Simulation summary

- HfSSe (Pm): PBE+D3(BJ) lattice constant a 6.332 Å, lattice constant b 3.663 Å, lattice constant c 11.86 Å, β of the conventional cell 90.14 °
- S7SeSn3Ti (Cm): DFT (r2SCAN) lattice constant a 12.55 Å, lattice constant b 7.455 Å, lattice constant c 7.241 Å
- N3Nb2Ti (Cmcm), Hf-for-Nb substitution (HfNb) (site 1 of 2), 12.5% Hf: DFT (r2SCAN) lattice constant a 2.976 Å, lattice constant b 15.44 Å, lattice constant c 5.416 Å, mean distance from the doped site to its 6 nearest neighbours 2.215 Å, change in volume per atom 0.806 %
- GeSi5 (P2/m): DFT-PBE lattice constant a 6.763 Å, lattice constant b 3.905 Å, lattice constant c 9.549 Å
- CaMg2As2 (P-3m1), Si substituting for As, 1 in 12: DFT-PBEsol lattice constant a 4.343 Å, lattice constant c 7.032 Å, mean distance from the doped site to its 7 nearest neighbours 2.808 Å, change in volume per atom 0.143 %
- Janus SSeSn, under +0.75% of biaxial strain in the (0001) plane: PBE+D3(BJ) lattice constant a 3.782 Å, lattice constant c 5.864 Å
- HfS3SeZr (P3m1): PBE+D3(BJ) lattice constant a 3.642 Å, lattice constant c 23.29 Å
- Al6TaTi (P4/mmm), Si-for-Al substitution (SiAl) (next to 8 Al, 2 Ta and 2 Ti), 1 in 24: DFT (r2SCAN) lattice constant a 3.818 Å, lattice constant c 8.509 Å, mean distance from the doped site to its 12 nearest neighbours 2.799 Å, change in volume per atom -0.792 %